Simulation summary

Crystal	Space group	System	Functional	Mean strain normal to the load axis [%]
rhombohedral Pb2CGe	R3m	[0001] axis strained uniaxially by -1.5%	r2SCAN meta-GGA	0.395
trigonal PdAg2Cu3Sn6	P3m1	[0001] axis strained uniaxially by +2%	r2SCAN meta-GGA	-0.500
trigonal Ga7AlTeSe7	P3m1	[1-100] axis strained uniaxially by -1%	HSE06+D3	0.260
rhombohedral Ge4Sb2S7	R-3m	[1-100] axis strained uniaxially by -2%	r2SCAN+rVV10	0.555
omega-titanium	-	[0001] axis strained uniaxially by -0.5%	r2SCAN meta-GGA	0.087
Zr2PdCu	P4/mmm	-1% uniaxial strain along [110]	r2SCAN meta-GGA	0.432
rhombohedral V2Ta3Nb2C7	R3m	[0001] axis strained uniaxially by +2.4%	r2SCAN meta-GGA	-0.611
tetragonal Pb4SnS3Se2	I4/mmm	[110] axis strained uniaxially by +2%	HSE06 hybrid DFT	-0.191
trigonal In3GaN3Sb	P3m1	[0001] axis strained uniaxially by +0.5%	r2SCAN+rVV10	-0.041
tetragonal Hf5Mn4Cu	P4/mmm	[110] axis strained uniaxially by -2.4%	DFT (PBEsol)	0.946
tetragonal Ca2Ir3As4	P4mm	[001] axis strained uniaxially by +1.5%	r2SCAN meta-GGA	-0.406
stannite copper cadmium tin sulfide	I-42m	[110] axis strained uniaxially by +0.5%	HSE06 hybrid DFT	-0.159
Hf4NbS8Te2	P3m1	-1% uniaxial strain along [11-20]	r2SCAN+rVV10	0.189
Y5N	R-3m	-2.25% uniaxial strain along [1-100]	r2SCAN meta-GGA	0.556
tetragonal MnNi6Ga	P4/mmm	[001] axis strained uniaxially by -2.4%	DFT (PBEsol)	0.971
Z phase (NbCrN)	-	[110] axis strained uniaxially by -0.5%	r2SCAN meta-GGA	0.096
15R-silicon carbide	R3m	[1-100] axis strained uniaxially by -1.6%	r2SCAN meta-GGA	0.226
tetragonal CaCuZn2Se4	I-42m	[110] axis strained uniaxially by +2.4%	r2SCAN meta-GGA	-1.019
hexagonal Mo4GaGeC2	P-6m2	[0001] axis strained uniaxially by -3%	r2SCAN meta-GGA	1.260
rhombohedral IrCu6	R-3m	[0001] axis strained uniaxially by +1%	r2SCAN meta-GGA	-0.234
L10 AuCu	P4/mmm	[110] axis strained uniaxially by +0.8%	r2SCAN meta-GGA	-0.335
tetragonal Nb2Co3Al3	P4mm	[110] axis strained uniaxially by +0.75%	r2SCAN meta-GGA	-0.183
trigonal Sn3SeTe2	P-3m1	[0001] axis strained uniaxially by +1%	r2SCAN meta-GGA	-0.307
rhombohedral silver indium selenide	R-3m	[11-20] axis strained uniaxially by +2%	r2SCAN meta-GGA	-0.598
tetragonal zirconium titanate	P-42_1m	[001] axis strained uniaxially by +2%	DFT (PBEsol)	-0.676
trigonal Si5Ge6C	P3m1	[0001] axis strained uniaxially by +1.5%	r2SCAN meta-GGA	-0.240
tetragonal W6PtRh	P4/mmm	[001] axis strained uniaxially by -2%	r2SCAN meta-GGA	0.896
rhombohedral Zr4CrN5	R-3m	[0001] axis strained uniaxially by +1.2%	DFT (PBEsol)	-0.325
Ag12CuIn3	P4/mmm	-2.4% uniaxial strain along [110]	r2SCAN meta-GGA	0.796
Cu2NbVO6	R3	-3% uniaxial strain along [0001]	r2SCAN meta-GGA	0.674
trigonal VSn4Te10	P-3m1	[11-20] axis strained uniaxially by -1%	rVV10	0.627
Ti2GaC MAX phase	-	[0001] axis strained uniaxially by +1.2%	r2SCAN meta-GGA	-0.200